Calculated properties

Zr3Al [Pm-3m] / r2SCAN meta-GGA / calculated band gap: 0.00 eV [expt.: band gap 0 eV (a metal, no gap)]
Ge3Si7 [C2], In incorporated on the Ge sublattice (site 1 of 2), substitution level 1/9 / PET-MAD-S 1.6 (machine-learned potential) / substitution energy: 0.93 eV